Si_C near the SiO2/4H-SiC polar-face interfaces (model 3), 3.0 Å into 4H-SiC from interface 2 (C face, (000-1), 4H-SiC/SiO2), site bonded to 4 Si / DFT-HSE06 (remark: one site in one model; shallow levels aren't counted) / q(E_F = E_VBM), 4H-SiC 1 e / q at E_F = E_CBM (4H-SiC) 0.00 e
hydroxylated α-Al2O3(0001), with 15.3 bridging OH per nm², reaction O-H* + P(NMe2)3 → O-P(NMe2)2* + HNMe2 (first ligand exchange), 1.37 nm² cell / transition-state theory on HSE06-D3(BJ)//r²SCAN+rVV10 (remark: r2SCAN+rVV10 missed its lab check on barriers; a lower path may exist) / log10 of the first-order rate constant in s⁻¹ for barrier crossing from the adsorbed state at 100 °C -21.0 / log10 of the first-order rate constant in s⁻¹ for barrier crossing from the adsorbed state at 200 °C -14.0 / log10 of the first-order rate constant in s⁻¹ for barrier crossing from the adsorbed state at 300 °C -9.4 / log10 of the first-order rate constant in s⁻¹ for barrier crossing from the adsorbed state at 400 °C -6.2
hexagonal GaN, interstitial Be atom adjacent to Ga-site Be, charge +1, Cs symmetry, local vibrational mode: the 2nd highest of 10 / DFT-r2SCAN / harmonic wavenumber ν̃ 812 1/cm / mode wavenumber in the harmonic approximation (one N 1.68 Å from the defect's Be labelled as ¹⁵N rather than ¹⁴N) 803 1/cm
gas-phase reaction [In(OMe)]2 → 2 In(OMe) / a collision-limit estimate on r²SCAN-D4//PBE0-D3(BJ) (remark: not checked against measurements) / log10 of the upper-bound first-order rate constant (s⁻¹) in the high-pressure limit at 200 °C 1.1
oxidation of the Si–H bond in the silicon cluster model SiH(SiH3)F–H by aqueous H2O2, reactants plus 3 explicit H2O, etchant conc. 1 M, multistep oxidative route / ωB97M-V/SMD//B3LYP-D4 (remark: this method missed its lab check) / gas-phase electronic energy term in the Gibbs free energy barrier ΔG‡ at 25 °C 20.2 kJ mol⁻¹ / continuum solvation contribution to the Gibbs energy of activation at 25 °C 37.5 kJ mol⁻¹ / ΔZPE‡ at 25 °C 0.2 kJ mol⁻¹ / ΔH_therm contribution to ΔG‡(25 °C) -3.7 kJ mol⁻¹ / contribution of the entropy of activation to ΔG‡ at 25 °C (−TΔS‡) 57.9 kJ mol⁻¹
the reaction Ru(chd)(CO)* → Ru(CO)* + chd* on Ru(0001), chd: 1,3-cyclohexadiene / harmonic transition-state theory on RPBE//rev-vdW-DF2 (remark: an adsorbate's ring lies on the surface, and has nearly left its metal; close to its periodic image, so may depend on the cell's size; DFT didn't follow the whole path) / log10 k_fwd (s⁻¹) at 200 °C 3.9 / log10 k_fwd (s⁻¹) at 300 °C 5.5 / log10 k_fwd (s⁻¹) at 400 °C 6.6
elementary step Ni(CH2CHCH2)2(ads) → Ni(CH2CHCH2)(CH2CHCH)(ads) + H(ads) on N(CH3)2-precovered (2.9 nm⁻²) δ-Ni2Si(100) with Ni termination, indexed in the b < a < c setting, surface cell area 1.05 nm² / harmonic transition-state theory on rev-vdW-DF2 (remark: this method missed its lab check on clean surfaces' barriers; the layer rearranges into a higher form than its reference, and a lower one may exist; an adsorbed state may be short-lived; may be too fast, as any rise to the separated fragments isn't counted) / log10 k_fwd (s⁻¹) at 200 °C 5.9 / log10 k_fwd (s⁻¹) at 300 °C 7.1 / log10 k_fwd (s⁻¹) at 400 °C 7.9
amorphous In-Ga-Zn oxide (In:Ga:Zn = 1:3:6), Zn atom (bonded to 4 O at 1.90 to 2.13 Å), defect-free, quenched sample 6 / HSE06 on r²SCAN geometries (remark: such values missed their lab check; a learned potential made the glass) / ⁶⁷Zn quadrupolar coupling constant C_Q -25.9 MHz
slab model of the orthorhombic Pca21 ZrO2 (011) surface (free-standing, 8 cation layers), polar axis along c, clean surfaces / r²SCAN+rVV10 (remark: not checked against measurements; it may have no barrier to the lower form; only metastable; the k-mesh can miss a band edge) / ionization energy at the positive polar face 4.74 eV / ionisation energy at the polarisation's negative face 6.45 eV / EA (positive polar face) 1.87 eV / EA (negative polar face) 3.58 eV / theoretical E_g (counting any surface states) 2.87 eV
Si(110), with one H on each top Si atom, etch step Cl2(g) → Cl (held as an anion, near the surface but with no covalent bond to it) + Cl (on the site's neighbour Si), with the surface's Si-Si parted, and Si-H formed (the first reaction of Cl2 near the Si-Si chain bond of (*Si)(*SiH)2SiH), 1.25 nm² cell / r²SCAN+rVV10 / TS bond distance of the Cl–Cl bond cleaved in the reaction 2.41 Å / lower bound on the wavenumber of the unstable (imaginary) mode at the TS 323 1/cm
amorphous In-Zn mixed oxide with a molar In-to-Zn ratio of 1:5, Zn atom (bonded to 4 O; 3.08 Å from the defect) at an O vacancy holding one H (charge -1; as H on metal; the missing O was bonded to 1 In and 3 Zn; nearest metals Zn at 1.6 Å, Zn at 1.9 Å, In at 2.1 Å, Zn at 2.5 Å and Zn at 3.1 Å) / DFT-r2SCAN (remark: such values missed their lab check; a learned potential made the glass; it may ionize in a larger cell; metals trap two of the electrons, and in HSE06 such forms are almost never as stable as charge +1) / ⁶⁷Zn quadrupolar coupling constant C_Q 19.4 MHz / electric field gradient asymmetry parameter 0.57
hydroxylated m-HfO2(-111) with 2.3 terminal and 2.3 bridging OH groups per nm², band of the antisymmetric C-H stretch of CH3 bonded to In (4 modes per cell) at the reacting site after the step O-H* + InMe3 → O-InMe2* + CH4, cell area 1.3 nm² / rev-vdW-DF2 (remark: the product may have lower forms) / mean length of the bonds involved in the stretch 1.100 Å
OH⁻-mediated Si–O bond scission in the SiO2 model cluster Si(OH)3-OSi(OH)2F in water, 3 extra explicit H2O, [etchant] = 1 M, associative alternative to the lowest pathway found / r²SCAN-D4/SMD//B3LYP-D4 (remark: this method missed its lab check) / free energy of activation ΔG_act (25 °C, max. rise from reactants or any prior minimum) 63.7 kJ mol⁻¹
amorphous InGaZnO4 surface bearing 6.9 OH groups per nm², reaction O-H* + O-SiH2I* → (O)2SiH2* + HI (later ligand exchange; following O-H* + SiH2I2 → O-SiH2I* + HI; the grafted Si is bonded to one O of the surface), 1.16 nm² surface cell / transition-state theory on rev-vdW-DF2//r²SCAN+rVV10 (remark: r2SCAN+rVV10 missed its lab check on barriers; one patch of a glass that a learned potential made; the forward barrier counts from a state in which a bond has already changed; the saddle may be that of another motion; this method's largest rise lies between other states) / common logarithm of the rate constant in s⁻¹ for going from an intermediate over the barrier at 100 °C 7.5 / common logarithm of the rate constant in s⁻¹ for going from an intermediate over the barrier at 200 °C 8.7 / common logarithm of the rate constant in s⁻¹ for going from an intermediate over the barrier at 300 °C 9.5 / common logarithm of the rate constant in s⁻¹ for going from an intermediate over the barrier at 400 °C 10.0
Al3 Zr1 (#139), free-standing 1.94 nm thick (001) film, D0₂₃ structure, 13 atomic layers, Al-terminated on both faces with the cut 2.14 Å above the next Al/Zr layer, 300 K, current along [110] / DFT-r2SCAN (remark: not checked against measurements) / conductance per unit width in the ballistic limit (Fermi energy shifted by -0.2 eV) 9.88 G₀/nm / conductance per unit width in the ballistic limit (Fermi energy shifted by -0.1 eV) 11.6 G₀/nm / conductance per unit width in the ballistic limit (Fermi energy shifted by +0.1 eV) 13.2 G₀/nm / conductance per unit width in the ballistic limit (Fermi energy shifted by +0.2 eV) 13.4 G₀/nm
the gas-phase ligand exchange ScCl3 + Ga(CH3)3 → Sc(CH3)Cl2 + Ga(CH3)2Cl / ωB97M-V//ωB97X-D3(BJ) (remark: not checked against measurements) / Δ_rH(298 K) 63.8 kJ mol⁻¹ / Δ_rG(100 °C, 1 bar) 54.8 kJ mol⁻¹ / Δ_rG(200 °C, 1 bar) 52.2 kJ mol⁻¹ / Δ_rG(300 °C, 1 bar) 49.6 kJ mol⁻¹ / Δ_rG(400 °C, 1 bar) 46.9 kJ mol⁻¹
amorphous Ga-Zn mixed oxide with a molar Ga-to-Zn ratio of 2:1, O atom (bonded to 2 Ga and 1 Zn at 1.82 to 1.93 Å), defect-free quenched configuration #5 / HSE06 on r²SCAN geometries (remark: such values missed their lab check; a learned potential made the glass) / ¹⁷O C_Q 5.37 MHz
hydroxylated wurtzite ZnO(0001), with 5.6 bridging OH per nm², reaction O-H* + InCl3 → O-InCl2* + HCl (first ligand exchange), 1.08 nm² supercell / r²SCAN+rVV10 (remark: the polar slab has an unscreened field) / In–O interatomic distance for the new bond in the product structure 1.98 Å
fluorinated anatase TiO2(101), with 5.2 terminal F and 5.2 bridging F per nm², etch step *TiF2 + *O + HF(g) + H2O(g) → *TiF2-F + *O-H + H2O(g), where F is shared with Ti (HF splitting its H-F bond over TiF2 and O, with H2O as the proton's relay), 1.16 nm² cell / r²SCAN+rVV10 (remark: the saddle covers only a later part of the step) / Ti-F separation at the saddle point (bond formed in the reaction) 1.99 Å / O-H distance at the transition state (a bond that the reaction forms, shorter of two) 0.98 Å / O-H distance at the transition state (a bond that the reaction forms, longer of two) 1.51 Å / F-H separation at the saddle point (bond broken in the reaction) 3.56 Å / O-H separation at the saddle point (bond broken in the reaction) 1.05 Å / ω_imag at the TS, lower bound on its absolute value 66 1/cm
gaseous Pt(PF3)3, name: tris(trifluorophosphine)platinum / G0W0@ωB97X-D3(BJ)//ωB97X-D3(BJ) (remark: not checked against measurements) / IE of occupied level 1, numbered from the top with degenerate levels merged 9.5 eV / IE of occupied level 2, numbered from the top with degenerate levels merged 10.0 eV / IE of occupied level 3, numbered from the top with degenerate levels merged 10.9 eV / IE of occupied level 4, numbered from the top with degenerate levels merged 14.2 eV / IE of occupied level 5, numbered from the top with degenerate levels merged 15.2 eV / IE of occupied level 6, numbered from the top with degenerate levels merged 16.0 eV
a-InGaZnO (In:Ga:Zn = 2:1:2), O atom (bonded to 2 In and 1 Ga; 2.98 Å from the defect) at an O vacancy holding one H (charge +1; as H on metal; the missing O was bonded to 3 In and 1 Zn; nearest metals In at 1.8 Å, Zn at 2.0 Å, In at 2.2 Å, Ga at 3.5 Å and Zn at 3.7 Å) / DFT-r2SCAN (remark: not checked against measurements; a learned potential made the glass; includes a lasting rearrangement of the glass; without the cell's charged background, about 0.2 eV higher per unit of positive charge; with the core hole its sign may differ) / initial-state O 1s core-level shift (CLS) from the mean O binding energy in the defect-free film 0.15 eV / O 1s binding energy shift without final-state effects, relative to the same atom in the absence of the defect -0.13 eV
monolayer of MgBr2 stacked on an identically oriented SnSe2 monolayer in the AbC BcA arrangement, bottom-up stacking notation, uppercase anions, strained into a commensurate 1×1 cell / r²SCAN+rVV10 (remark: not checked against measurements) / valence band edge position E_V relative to E_vac above the slab (at 0.25 of the path from Γ to M) -6.245 eV / VBM weight on layer 1 from the bottom 100 % / VBM weight on layer 2 from the bottom 0.00 % / E_CBM(M) − E_vac (top side) -5.157 eV / share of the CBM partial charge density in layer 1 from the bottom 99 % / share of the CBM partial charge density in layer 2 from the bottom 1 %
amorphous In-Ga mixed oxide with a molar In-to-Ga ratio of 1:2, O atom (neighbours Ga at 1.85 Å (which has 4 O), In at 2.08 Å (5 O), In at 2.19 Å (6 O); 2.56 Å from the defect) at interstitial H (charge -1; as H on metal; nearest metals Ga at 1.5 Å, Ga at 2.8 Å, Ga at 3.0 Å, Ga at 3.3 Å and In at 3.4 Å) / r²SCAN ΔSCF (remark: not checked against measurements; a learned potential made the glass; usually not the lowest form at this charge; without the cell's charged background, about 0.2 eV higher per unit of positive charge) / O 1s core-level shift (CLS) from the mean O binding energy in the pristine film -0.55 eV
hexagonal La2O3 (P-3m1), Y on La's site, charge -1, spin 1/2, about Cs symmetry, nucleus: Y with 7 O at 2.22 to 2.95 Å, part of the defect, 5.22 Å from the atom with the most spin / DFT-HSE06 (remark: the defect's images may have set the spin's place) / atomic spin population (Voronoi partitioning) 0.062 electrons / s-projected spin magnetization within the atom's PAW sphere 0.001 electrons / p-projected spin magnetization within the atom's PAW sphere 0.006 electrons / d-orbital spin population in the atom's PAW sphere 0.042 electrons / f-electron spin density integrated over the atomic PAW sphere 0.002 electrons
alpha-quartz SiO2 (#154), O self-interstitial adjacent to Si-site Zr, M_tot = 1 μ_B at q = -1, M_tot = 0 μ_B at q = -2, metastable state at q = -2 / HISS (remark: the carrier changes its orbital on the way; one vibration describes it poorly; other motions may carry the capture; such barriers missed their lab check, and real ones can be far lower) / Marcus barrier for electron capture in charge state -1 0.23 eV
glassy Na2Si2O5, reaction Na-O + H2 → Na-H + H-O of one molecule with one Na-O bond, bond with the minimum transition-state energy among those sampled / PBE0-D3(BJ) on r²SCAN+rVV10 geometries (remark: barely checked against measurements; a learned potential made the glass; probably about 0.2 eV too low, to judge by coupled cluster on molecules; the search is unsure in glasses with a metal; the attacked bond doesn't fully break) / E_a (from the molecule's lowest state next to the bond) 1.00 eV
SnS-type single-layer SiGeSeTe (top sublayer Si + Se, bottom sublayer Ge + Te), initialized with a polar distortion and relaxed / HSE06 on r²SCAN+rVV10 geometries (remark: not checked against measurements; another form is lower than the polar one) / theoretical E_g 1.31 eV
Nb adatom on Ti(0001) / DFT-PBEsol (remark: the same calculation in r2SCAN+rVV10 missed its lab check on barriers; the program warned about an electronic state; functionals disagree on its spin) / ΔE_hop, easy direction 0.038 eV
short-circuited RuO2(100)/Pca2_1-Hf0.5Zr0.5O2(001)/RuO2(100) heterostructure with each electrode terminated by its O plane, 8 cation planes thick, ordered alloy, rutile RuO2 strained to fit the film, abrupt single-domain model, polarization counted from cubic fluorite, with 1/2 O removed and 1/2 F added for each outermost cation at its top interface, polarized toward the top interface, planes counted from the interface that the polarization points away from / r²SCAN+rVV10 (remark: not checked against measurements; an electrode reconstructed) / average atoms-in-molecules (AIM) charge per cation in cation layer 7 2.67 e / average atoms-in-molecules (AIM) charge per cation in cation layer 8 2.63 e
Al1 In1 P2 (#115), P-site Ge / DD-RSH-CAM / nearest-neighbour Ge–Al distance, charge state +1 2.47 Å / distance of the Ge atom from the lattice site, charge +1 0.26 Å / nearest-neighbour Ge–Al distance, charge state 0 2.45 Å / distance of the Ge atom from the lattice site, charge 0 0.14 Å / nearest-neighbour Ge–Al distance, charge state -1 2.43 Å / distance of the Ge atom from the lattice site, charge -1 0.04 Å
the aqueous equilibrium [Mo(OH)4(H2O)2] + C6H6O2 ⇌ [Mo(C6H4O2)(OH)2(H2O)2] + 2 H2O, ligand, in any protonation state: catecholate / PBE0-D3(BJ)/SMD//B3LYP-D4 with 12 explicit outer waters (remark: not checked against measurements, and ωB97M-V/SMD's mean absolute error on binding constants is 2.5 log units) / base-10 logarithm of the equilibrium constant at 25 °C 9.3
As on Ga's site near the interface of Al2O3 on cation-terminated In0.5Ga0.5As(001), 9.3 Å into the In0.5Ga0.5As from interface 2, the lower cation-terminated (001) face of In0.5Ga0.5As against Al2O3 / DFT-HSE06 (remark: one site in one model; this method missed its lab check) / energy of the +2/+1 transition level relative to the valence-band edge of In0.5Ga0.5As 0.14 eV / energy of the +1/0 transition level relative to the valence-band edge of In0.5Ga0.5As 0.45 eV